Computed values

crystal; symmetry; system; method; result
Cd3HgSe2Te2; Pm; neutral Hg-on-Cd antisite (site 3 of 3), 32-atom cell; LDA; calculated energy gap between occupied and unoccupied states 0.000 eV
lanthanum fluoride molybdate; C2/m, #12; substitutional P on the O site (site 1 of 3), sublattice concentration 1/16; PBEsol0; "calculated energy gap between occupied and unoccupied states 2.267 eV; net μ_spin per cell 1 μ_B; largest local magnetic moment (spin contribution) 0.368 μ_B"